InPbCsCl₆ (No. 149), -2.4% uniaxial strain along [11-20] by HSE06 => volume 38 Å³/atom
AuCdAlTe3 (Cm) by PBEsol => energy of formation -0.3 eV/atom
stannite CdCu₂SiTe₄, +1.5% biaxial strain in the (001) plane by GW (G₀W₀@PBEsol) => calculated smallest direct gap 0.783 eV
VW₃C₂N₂ (No. 166), on the lattice of Ti3VC2N2 by r2SCAN => mean distance to the nearest neighbour 2.103 Å, mean distance from the W site to its 6 nearest neighbours 2.146 Å
TiOsTe (F-43m) by LDA => volume 19 Å³/atom
Ba3SrBe2As4 (Cm) by PET-MAD-S 1.6 (machine-learned potential) => bulk modulus 39 GPa
Hg₄SnSe₅ (No. 82) by MACE-MPA-0 (machine-learned potential) => elastic constant C44 1.79 GPa, Poisson's ratio (Hill average) 0.466, longitudinal speed of sound in a polycrystal 2.305 km/s, transverse speed of sound in a polycrystal 0.585 km/s, elastic Debye temperature 62.17 K
C5Si3 (Cm) by WC => calculated smallest direct gap 1.746 eV
Sc₃Se₂S (No. 71) by HSE12s => calculated band gap 0.0 eV
Sn₃Ag₂ (No. 164), on the lattice of Ag2In3 by PBEsol+SOC => density of states within about 0.2 eV of the Fermi level 0.435 states/eV per atom
Sn₃Ge₃Se₃STe₂ (No. 8) by SOGGA => volume 25 Å³/atom
zinc-blende CdS (No. 216), +2.4% uniaxial strain along [111] by LDA (remark: doubtful) => mean electronic relative permittivity 6.669, long-wavelength refractive index (mean over directions) 2.582; vs lab value: unstrained CdS (hawleyite, F-43m): refractive index = 2.5 (at 589 nm); unstrained CdS (zincblende, F-43m): electronic permittivity = 5.27
MgAgCsTe₂ (No. 119) by PBEsol+D3(BJ)-ATM => lowest optical phonon at the zone centre (negative if imaginary) 51.39 cm⁻¹, mean electronic relative permittivity 6.666, long-wavelength refractive index (mean over directions) 2.582, birefringence (extraordinary less ordinary index) -0.092
IrSrNaH₆ (No. 156) by PBEsol => lowest optical phonon at the zone centre (negative if imaginary) 90.91 cm⁻¹, mean electronic relative permittivity 4.286, long-wavelength refractive index (mean over directions) 2.070, birefringence (extraordinary less ordinary index) -0.136
ordered Hf₀.₅Zr₀.₅Se₂ (No. 12) by r²SCAN+rVV10 => lowest optical phonon at the zone centre (negative if imaginary) 59.71 cm⁻¹
YNaSeTe (No. 160) by PET-MAD-S 1.6+D3(BJ) (machine-learned potential) => lowest optical phonon at the zone centre (negative if imaginary) 108.0 cm⁻¹
zinc-blende GaN, +3.6% shear strain between [110] and [001] by PBEsol => energy relative to the unstrained cell 6.940 meV/atom, shear stress 5.421 GPa
InSnAsSe (No. 156) by r²SCAN+D3(BJ) => volume 29 Å³/atom
Pt₂PdZrSc₂ (No. 15), -1% biaxial strain in the (001) plane by r2SCAN => volume 19 Å³/atom
Ag3P11 (Cm) by HSE06 => calculated smallest direct gap 1.867 eV
AgAlSnTe4 (I-4) by PBEsol => bulk modulus 28 GPa
ordered Ta₀.₈Nb₀.₂ (No. 166) by PBEsol => lowest optical phonon at the zone centre (negative if imaginary) 109.8 cm⁻¹
Pb₂Ge₃C (No. 8), at 4 GPa by r2SCAN => density of states within about 0.2 eV of the Fermi level 0.102 states/eV per atom
Sr2MgSe3 (Immm) by HSE06 => volume 27 Å³/atom